Computed values

bare W(110), inhibitor layer of butanoic acid (bound by nPrCOOH → C4H7O* + O* + ½ H2), 1.48 nm² cell, 0.7 molecules per nm²
functional: r²SCAN+rVV10
remark: the first product reacted further
average carbon–tungsten distance for the bonds that attach the adsorbate to the surface: 2.36 Å
average oxygen–tungsten distance for the bonds that attach the adsorbate to the surface: 2.13 Å
mean Q_Bader of a molecule's largest adsorbed fragment: -1.24 e
change in the cell's dipole moment from the uninhibited surface (positive if its positive end points outward): 0.32 e Å